Computed values

formula & system & functional & remark & log10 of the rate constant of the reaction from the adsorbed state in s⁻¹ (250 °C) \\
\hline
bare Cu(111) & reaction PhSH → SH* + C6H5* (PhSH = benzenethiol), 0.88 nm² cell, gas at 10 Pa & transition-state theory on rev-vdW-DF2//r²SCAN+rVV10 & this method missed its lab check on sticking probabilities; with estimated vibrations & 3.2 \\
non-crystalline HfO2 with 6.7 surface OH groups per square nanometer & reaction [C4H9S]* + Hf(MeCp)2Me2 → Me* + [C4H9S]Hf(MeCp)2Me (Hf(MeCp)2Me2 = dimethylbis(methylcyclopentadienyl)hafnium) at a full inhibitor layer of butanethiol (bound by BuSH + OH* → C4H9S* + H2O; 3.3 per nm²), less one molecule per cell,, 1.19 nm² cell, gas at 10 Pa & transition-state theory on ωB97M-V//r²SCAN+rVV10 & not checked against measurements; one patch of a glass that a learned potential made; with estimated vibrations & 0.4 \\
amorphous Si3N4 film surface with NH2 and NH site densities of 4.3 and 4.3 nm⁻², respectively & reaction HexSH → C6H13S* + H* (by S-H scission, opening one of the surface's Si-N bonds; HexSH = hexanethiol), 1.16 nm² cell, gas at 10 Pa & transition-state theory on rev-vdW-DF2//r²SCAN+rVV10 & this method missed its lab check on sticking probabilities; its edge-sharing tetrahedra may be unusually reactive; one patch of a glass that a learned potential made; the slab has a lower form; with estimated vibrations & 4.1 \\
clean (0001) facet of Ru & reaction [C6H13S]* + Ru(EtCp)2 → EtCp* + [C6H13S]Ru(EtCp) (Ru(EtCp)2 = bis(ethylcyclopentadienyl)ruthenium) at a full inhibitor layer of hexanethiol (bound by HexSH → C6H13S* + ½ H2; 5.7 per nm²), less one molecule per cell,, 1.57 nm² cell, gas at 10 Pa & transition-state theory on rev-vdW-DF2//r²SCAN+rVV10 & not checked against measurements; an inhibitor lifts off the surface, over an unknown barrier; from a constrained structure, not a true saddle; includes a rearrangement of the surface; the top may be a constrained point on the way into the layer; with estimated vibrations & -20.9 \\
H-terminated Si0.5Ge0.5(100)-(2×1) (one H per dimer atom) & reaction Ge-H* + Si2H6 → Ge-SiH3* + SiH4, 1.22 nm² cell, gas at 10 Pa & transition-state theory on ωB97M-V//r²SCAN+rVV10 & r2SCAN+rVV10 missed its lab check on sticking probabilities; one random arrangement of the alloy; with estimated vibrations & -11.8 \\
methylated a-SiO2 slab modeling SiOCH, bearing 2.8 Si-CH3 groups and 1.4 OH groups per nm² & reaction HCOOH → O2CH* + H* (by O-H scission, opening one of the surface's Si-O bonds), 1.45 nm² cell, gas at 10 Pa & transition-state theory on ωB97M-V//r²SCAN+rVV10 & r2SCAN+rVV10 missed its lab check on sticking probabilities; one patch of a glass that a learned potential made; the slab may have a lower form; with estimated vibrations & -4.6 \\
clean (110) facet of Mo & reaction ZnEt2 → ZnC2H5* + C2H5* (ZnEt2 = diethylzinc), 1.12 nm² cell, gas at 10 Pa & transition-state theory on rev-vdW-DF2//r²SCAN+rVV10 & this method missed its lab check on sticking probabilities; from a constrained structure, not a true saddle; with estimated vibrations & -6.2 \\
hydroxylated monoclinic ZrO2(-111) with 4.5 bridging OH nm⁻² & reaction O-H* + HfCp(OMe)3 → O-Hf(C5H5)(OMe)2* + MeOH (HfCp(OMe)3 = (cyclopentadienyl)trimethoxohafnium), 1.33 nm² cell, gas at 10 Pa & transition-state theory on rev-vdW-DF2//r²SCAN+rVV10 & this method missed its lab check on sticking probabilities; a lower path may exist; includes a rearrangement of the surface; with estimated vibrations & 2.4 \\